Calculated properties

NiPdSn2 (Pmn2_1), (100) slab, 3.9 Å thick film by GGA-PBE -> density of states within about 0.2 eV of the Fermi energy 0.790 states/eV per atom